Computed values

## TaAsO5(100) surface [P4/n], d_slab = 6.6 Å
PBEsol results
ionization potential: 8.1 eV

## MnVP2O8F2 [P-1], neutral O self-interstitial, cell size N_atoms = 28
PBEsol+DMFT results
largest lasting moment of a d shell in the paramagnet: 3.927 μB
largest instantaneous moment of a d shell: 4.007 μB